Simulation summary

NiC4N2H8O4 in C2/m by HSE06 -> me* 1.64 m₀
PdCuZnAl in F-43m by PBEsol -> volume per atom 13.3 Å^3/atom
Sc5HfZn6, (010) film, about 14 Å thick ({110} on the underlying cubic axes), with Lu for the outermost Sc by vdW-DF -> workfunction 3.03 eV
Ta8AgAu3 in P1 by HSE12s -> calculated energy band gap 0.00 eV
Fe3Ge2 in R-3m by vdW-DF-cx (remark: doubtful: it includes the strain energy of another functional's geometry) -> formation energy per atom -0.10 eV atom⁻¹
CsCo2P2 in I4/mmm by optPBE-vdW (remark: doubtful: it includes the strain energy of another functional's geometry) -> formation energy per atom -0.59 eV atom⁻¹
K2NaNbO4 in I-4, (100) surface, 14.3 Å thick by r2SCAN (remark: doubtful: it includes the strain energy of another functional's geometry) -> surface energy per unit area 0.45 J m⁻²
Mg6YAg4 in P-6m2, Mn substituting for Mg (13-fold site), 1 in 18 by PBEsol -> energy of substitution 1.50 eV